Computed values

Crystal & Symmetry & Case & Theory & Remark & Result \\
\hline
cubic Pt$_{4}$TiGa$_{3}$Ge$_{4}$ (platinum titanium gallium germanide) & P$\bar{4}$3m, #215 & - & DFT (LDA) & - & density of states within about 0.4 eV of the Fermi level 0.376 states/eV per atom \\
rhombohedral ScIn$_{3}$AlN$_{5}$ (scandium indium aluminum nitride) & R3m, #160 & - & DFT (LDA) & - & calculated smallest direct gap 0.520 eV \\
monoclinic intermetallic TaNbPt$_{2}$Zn$_{8}$ & C2/m, #12 & - & DFT-PBEsol & - & density of states within about 0.4 eV of the Fermi level 0.562 states/eV per atom \\
HfNiP & P-6m2 & +2.4% biaxial strain in the (0001) plane & DFT-PBEsol & - & density of states within about 0.2 eV of the Fermi level 0.561 states/eV per atom; mean Fermi velocity 4.199 10⁵ m/s; energy relative to the unstrained cell 18.81 meV/atom; mean in-plane stress, positive in tension 8.923 GPa \\
LaZrCo2Si2 & P-3m1 & -3% biaxial strain in the (0001) plane, other dimensions held & SevenNet-l3i5 (machine-learned potential) & - & lowest optical phonon at the zone centre (negative if imaginary) 94.60 cm⁻¹ \\
tetragonal intermetallic Mg$_{2}$GaSn & I4/mmm, #139 & - & DFT-PBEsol & - & formation energy -0.15 eV per atom \\
orthorhombic Al$_{3}$BP$_{3}$N & Pmm2, #25 & - & DFT-PBEsol & - & formation energy -0.40 eV per atom \\
cubic CsBH$_{4}$ & F$\bar{4}$3m, #216 & - & SevenNet-0+D3(BJ) (machine-learned potential) & - & volume 15.8 Å³ per atom \\
Mg2CdZn2O5 & R3m & - & DFT-PBEsol & - & electron effective mass 0.19 electron masses \\
MgTiZn2 & Fm-3m & - & DFT-PBEsol & - & calculated band gap 0.00 eV \\
InCdBiBr5Cl & P1 & - & PET-OMAD-S (machine-learned potential) & - & bulk modulus 17 GPa \\
trigonal Y$_{2}$InAlN$_{4}$ (yttrium indium aluminum nitride) & P3m1, #156 & - & PET-OMAD-S (machine-learned potential) & without LO-TO splitting & highest zone-center phonon 737 cm⁻¹ \\
orthorhombic ordered Mg$_{0.25}$Hg$_{0.75}$Te & Amm2, #38 & in the CdHg$_{3}$Te$_{4}$ lattice & PET-OMat-S (machine-learned potential) & without LO-TO splitting & highest zone-center phonon 229 cm⁻¹ \\
trigonal Cd$_{6}$S$_{5}$Se & P$\bar{3}$m1, #164 & - & DFT-r2SCAN & - & formation energy -0.73 eV per atom \\
monoclinic intermetallic La$_{2}$CuAl$_{3}$ & Cm, #8 & - & vdW-DF3-opt2 & - & density of states within about 0.2 eV of the Fermi level 0.515 states/eV per atom \\
Rb3LuCl6 & R-3 & - & DFT-PBEsol & - & formation energy -2.17 eV per atom \\
tetragonal intermetallic TiZnBi & I4/mmm, #139 & - & DFT-PBEsol & - & lowest optical phonon at the zone centre (negative if imaginary) 66.44 cm⁻¹ \\
Mo2CGe & R3m & on the lattice of V2CGe & DFT (LDA) & - & density of states within about 0.2 eV of the Fermi level 0.538 states/eV per atom; mean Fermi velocity 4.984 10⁵ m/s \\
rhombohedral Ga$_{3}$In$_{2}$As$_{2}$Sb$_{3}$ & R3m, #160 & - & SG4 & - & calculated band gap 0.00 eV \\
BaSr3O4 & Pm-3m & +2% biaxial strain in the (001) plane & LDA+SOC & - & volume 17.8 Å³ per atom \\
LaAlS2 & P21/m & - & DFT-PBEsol & - & electron effective mass 0.40 electron masses \\
trigonal ordered AlSe$_{0.5}$S$_{0.5}$ & P3m1, #156 & - & r²SCAN+D3(BJ) & - & volume 23.3 Å³ per atom \\
orthorhombic Zr$_{2}$Ti$_{3}$VO$_{2}$ (zirconium titanium vanadium oxide) & Imm2, #44 & -3.6% strain along the [010] axis, no transverse cell relaxation & PET-MAD-S 1.6 (machine-learned potential) & without LO-TO splitting & highest zone-center phonon 557 cm⁻¹ \\
monoclinic ordered ZnS$_{0.6}$Te$_{0.4}$ & C2, #5 & uniaxially strained by +1.5% along [010] & DFT-r2SCAN & - & lowest optical phonon at the zone centre (negative if imaginary) 76.02 cm⁻¹ \\
hexagonal Ni$_{2}$GaSb (nickel gallium antimonide) & P$\bar{6}$m2, #187 & in the Ni$_{2}$SnSb lattice & TM & - & density of states within about 0.2 eV of the Fermi level 0.564 states/eV per atom; mean Fermi velocity 6.183 10⁵ m/s \\
orthorhombic MgCd$_{2}$Zn$_{2}$S$_{5}$ (magnesium cadmium zinc sulfide) & Imm2, #44 & under biaxial strain of +1% in the (001) plane, other dimensions fixed & DFT-HSE06 & - & lowest optical phonon at the zone centre (negative if imaginary) 48.72 cm⁻¹ \\
tetragonal intermetallic Sc$_{2}$CoAg & P4/mmm, #123 & - & HSE12s & - & volume 18.8 Å³ per atom \\
trigonal Nb$_{2}$Ta$_{2}$S$_{7}$Se & P3m1, #156 & - & r²SCAN+rVV10 & - & volume 19.8 Å³ per atom \\
tetragonal intermetallic Ti$_{3}$MoIn$_{2}$ & P4/mmm, #123 & - & DFT-r2SCAN & - & density 7.233 g/cm³; mean distance to the nearest neighbour 2.821 Å; lattice constant a 3.264 Å; lattice constant c 10.11 Å; mean distance from the Mo site to its 8 nearest neighbours 2.701 Å \\
tetragonal intermetallic Ba$_{4}$MgSn & P4/mmm, #123 & - & DFT-PBEsol & - & lowest optical phonon at the zone centre (negative if imaginary) 27.37 cm⁻¹ \\
ScNbO4 & I41/a & - & DFT-PBEsol & - & volume 10.7 Å³ per atom \\
ZrTaSnS6 & P3m1 & at 2 GPa & r²SCAN+D3(BJ) & - & density of states within about 0.2 eV of the Fermi level 0.272 states/eV per atom \\